We ran DFT-LDA on a substitutional lead impurity at the tin site (Pb_Sn) (site 2 of 8) in Sn8Si7C (Cm, #8) (site fraction 1/24) (remark: doubtful: it includes the strain energy of another functional's geometry) and found that its ΔE_sub is 0.54 eV.
When a neutral cobalt-on-indium antisite (Co_In) in Y3Co3In (Cmcm, #63) (cell size N_atoms = 42) is calculated with DFT (PBEsol), the electronic density of states near the Fermi level (within about 0.4 eV) is 0.972 states/eV per atom, the degree of spin polarisation around EF is -13.90 %, the net spin magnetisation per cell is 8.211 Bohr magnetons and the maximum site-projected spin moment is 1.531 Bohr magnetons.
When Ga3Al4P6As (R3m, #160) is calculated with TASK, the theoretical largest eigenvalue gap in the neighborhood of the Fermi level is 1.969 eV and the theoretical gap between the highest occupied and lowest unoccupied levels is 1.969 eV.
We ran HISS on a (1 0 0) slab of MoNi2Si2 (P4/mbm, #127) (film 13.4 angstroms in thickness) and found that its E_vac − EF is 5.35 eV.
When a (11-20) slab of Pt2AgCu4 (R3m, #160) (film 5.4 angstroms in thickness) is calculated with r2SCAN meta-GGA, the E_vac − EF is 4.56 eV.
We ran HSE06 hybrid DFT on a (1 0 0) slab of SrCuCrAs2 (I-4m2, #119) (film 8.0 angstroms in thickness) and found that its net spin moment is 0.60 μ_B/atom.
We ran r2SCAN+rVV10 on a substitutional ruthenium impurity at the cobalt site (Ru_Co) (site 1 of 5) in Fe3Co5 (P4mm, #99) (site fraction 1/20) and found that its electronic density of states near the Fermi level (within about 0.4 eV) is 0.655 states/eV per atom, its degree of spin polarisation around EF is -57.54 %, its net spin magnetisation per cell is 71.12 Bohr magnetons and its maximum site-projected spin moment is 3.033 Bohr magnetons.
When a (0 1 0) slab of TiIrGe (Pnma, #62) (film 3.9 angstroms in thickness) is calculated with r2SCAN+rVV10, the E_vac − EF is 4.60 eV.
When a substitutional niobium impurity at the molybdenum site (Nb_Mo) (site 1 of 3) in HfMoN2 (P312, #149) (site fraction 1/9) is calculated with HSE06 hybrid DFT, the electronic density of states near the Fermi level (within about 0.4 eV) is 0.244 states/eV per atom.
We ran r2SCAN meta-GGA on a substitutional mercury impurity at the aluminum site (Hg_Al) in Al2BiSbO8 (Cmmm, #65) (site fraction 1/4) (remark: doubtful) and found that its net spin magnetisation per cell is 0.500 Bohr magnetons and its maximum site-projected spin moment is 0.112 Bohr magnetons.
We ran r2SCAN meta-GGA on LaPt4 (I4/mmm, #139) and found that its θD from the mean sound velocity is 107.9 K.
We ran rMS-RPBEl on a neutral silver-on-scandium antisite (Ag_Sc) in ScHfAg4 (P4/mmm, #123) (cell size N_atoms = 24) and found that its electronic density of states near the Fermi level (within about 0.4 eV) is 0.472 states/eV per atom.